Task: estimate the vdW-DF-C09 result for Mo2ReS8Ti (space group Imm2) (+0.5% axial strain in the [100] direction).
Answer: average volume per atom 17.4 Å^3/atom